Computed values

Compound	Case	Method	Remark	Result
amorphous indium gallium zinc oxide with an atomic ratio of In:Ga:Zn = 4:1:1	O atom (of those within 4 Å) whose 1s level changes most at an O vacancy (charge +2)	r²SCAN with half a core hole	such values missed their lab check; a learned potential made the glass; some sites include a lasting rearrangement of the glass	site-averaged O K-edge onset shift ΔE_onset (31 sites, relative to the same atom in the defect-free cell) -0.28 eV; defect-induced shift of the O K-edge XAS onset for the same atom (lowest of 31 sites) -1.23 eV; ΔE_onset (O K-edge XAS, same atom with defect minus without, max over 31 sites) 0.36 eV; standard deviation (1σ) of the O K-edge absorption onset shift over 31 sites 0.35 eV; O K-edge XANES onset energy shift with respect to the same atom in the defect-free host, averaged over the 5 sites where the absorber is bonded to 2 In and 1 Ga -0.20 eV; mean change in the O K-edge absorption threshold of each atom on introducing the defect, over the 4 O atoms bonded to 2 In, 1 Ga and 1 Zn -0.25 eV
amorphous In-Ga-Zn oxide (In:Ga:Zn = 10:1:1)	O atom (neighbours Zn at 1.86 Å (which has 4 O), In at 2.08 Å (6 O), In at 2.14 Å (4 O); 2.7 Å from the defect) at an O vacancy (charge 0; the missing O was bonded to 2 In, 1 Ga and 1 Zn; nearest metals In at 1.4 Å, Ga at 1.7 Å, In at 2.5 Å, Zn at 2.6 Å and In at 3.5 Å)	r²SCAN with half a core hole	such values missed their lab check; a learned potential made the glass	ΔE_onset (O K-edge XAS, relative to the same atom without the defect) -0.29 eV; shift in the center of gravity of the O K-edge absorption relative to the same atom without the defect 0.23 eV
InGaZnO4 (amorphous, low density, 5.53 g/cm³)	O atom (of a hydroxyl; neighbours Ga at 1.92 Å (which has 5 O), Zn at 2.09 Å (4 O), Zn at 2.13 Å (4 O); H at 0.979 Å; 0.98 Å from the defect) at interstitial H (charge +1; as a hydroxyl; nearest metals Zn at 2.4 Å, Zn at 2.4 Å, Zn at 2.4 Å, Ga at 2.4 Å and In at 2.7 Å)	r²SCAN with half a core hole	such values missed their lab check; a learned potential made the glass	ΔE_onset (O K-edge XAS, relative to the same atom without the defect) 2.14 eV; shift in the center of gravity of the O K-edge absorption relative to the same atom without the defect 1.16 eV
amorphous indium gallium zinc oxide with an atomic ratio of In:Ga:Zn = 1:4:1	O atom (neighbours Ga at 1.88 Å (which has 4 O), Ga at 1.96 Å (5 O), Ga at 2.02 Å (5 O); 2.61 Å from the defect) at an O vacancy (charge +2; the missing O was bonded to 1 In and 2 Ga; nearest metals In at 1.8 Å, Ga at 2.2 Å, Ga at 2.5 Å, In at 3.2 Å and Ga at 3.5 Å)	r²SCAN with a full core hole	such values missed their lab check; a learned potential made the glass; includes a lasting rearrangement of the glass	ΔE_onset (O K-edge XAS, relative to the same atom without the defect) 0.23 eV; shift in the center of gravity of the O K-edge absorption relative to the same atom without the defect -0.21 eV